Compound	Symmetry	Case	Theory	Work function [eV]	observed
Re2OsGeAs6	No. 139	(211) surface plane	r²SCAN+rVV10	4.86	-
La2Pd3Ga2	No. 63	(112) surface plane	r²SCAN	3.38	-
NiPt2	No. 164	(0001) surface plane	r²SCAN	5.02	-
CdIn4As4Te	No. 164	(0001) surface plane	r²SCAN+rVV10	6.19	-
MgIr2Al	P4/mmm	(102) surface	r²SCAN	4.69	-
PdPt2Cu	No. 65	(201) surface plane	r²SCAN	5.36	-
Hg	No. 166	(10-14) surface plane	r²SCAN	4.44	Hg (solid, R-3m): work function = 4.49 eV
BaRh2P4	No. 139	(312) surface plane	r²SCAN	3.66	-
Sc2Hf3Ir3Cu2Sn2Sb3	No. 156	(11-20) surface plane	r²SCAN	4.11	-
ordered Ta0.5Nb0.5	No. 131	(201) surface plane	r²SCAN	3.97	-
W3BC	No. 63	(023) surface plane	r²SCAN	4.87	-
Ru2ZnSn	Fm-3m	(311) surface	r²SCAN+rVV10	4.30	-
Y3Zr2Sn2Sb	Cmcm	(100) surface	r²SCAN	2.99	-
Be2GeTe4	No. 112	(001) surface plane	r²SCAN+rVV10	4.84	-
La2TbAu2As4	No. 12	(201) surface plane	LDA	4.24	-
SmPt2Ge2	No. 129	(100) surface plane	r²SCAN	4.28	-
Y3Cd2Ga4Si2	No. 164	(0001) surface plane	r²SCAN	3.89	-
PdZr2N3	P21/m	(10-3) surface	r²SCAN	5.01	-
Os2TaAl	No. 225	(221) surface plane	r²SCAN+rVV10	4.67	-
KSc2TiO4	No. 166	(0001) surface plane	r²SCAN	2.85	-
YAg2Ga	No. 51	(112) surface plane	r²SCAN	3.42	-
Cu12Si	Im-3	(321) surface	r²SCAN	4.59	-
TiW7	No. 123	(312) surface plane	r²SCAN	4.18	-
HfTa2C3	No. 129	(110) surface plane	r²SCAN	3.48	-
Re3B4	P63/mmc	(10-13) surface	r²SCAN	5.28	-
Mn2P	No. 62	(210) surface plane	r²SCAN	4.33	-
In2CrTe4	P-3m1	(0001) surface	r²SCAN+rVV10	3.93	-
AcRh2Si2	No. 139	(102) surface plane	r²SCAN	3.89	-
RhTc2O6	No. 162	(11-20) surface plane	r²SCAN	5.23	-
Ti4N5	P-1	(1-10) surface	r²SCAN	3.67	-
FeCo3Sb4	C2/m	(001) surface	r²SCAN	4.59	-
Ti5Ge4N3	R-3m	(01-12) surface	r²SCAN	3.64	-